First-principles data

When orthorhombic Rb3TaTe4 (No. 62) is calculated with DFT-HSE06, the calculated energy band gap is 2.20 eV. We ran r2SCAN+rVV10 on orthorhombic tritin tetraoxide (No. 60) and found that its V/N is 16.0 Å^3/atom.